Computed values

Formula, Symmetry, Functional, Remark, Net moment [μB/atom]
tetragonal Hg₅Pd₆Ni, P4/mmm, DFT (r2SCAN), -, 0.06
monoclinic Nb₂CdMg₂Li₄S₉, C2/m, DFT (r2SCAN), -, 0.00
trigonal WZrSe₄, P312, r²SCAN+rVV10, -, 0.00
monoclinic W₂InN₅, P2/m, DFT (r2SCAN), -, 0.00
orthorhombic ScYTe₃, Fddd, r²SCAN+rVV10, -, 0.00
Sr4O3, Pmmm, DFT (r2SCAN), -, 0.00
monoclinic Sr₂BC₅, C2, r²SCAN+rVV10, -, 0.00
tetragonal CuPd₂Ni₂, I4/mmm, DFT (r2SCAN), -, 0.38
CoF4, P21/c, r²SCAN+U, the magnetic order is undecided, 0.00
monoclinic W₂ZrO₇, P2₁/c, r²SCAN+rVV10, -, 0.00
ZnAl2SiO6, Aem2, DFT (r2SCAN), -, 0.00
NaCaGd2Y3O5Br2Cl4, Cm, DFT (r2SCAN), -, 0.00